First-principles data

At the r²SCAN level, InB3N4 [Pm] shows a mean distance from the In site to its 4 nearest neighbours of 2.131 Å. According to HSE, In2Ba2O5 [P21/c] has a mean distance from the In site to its 4 nearest neighbours of 2.043 Å.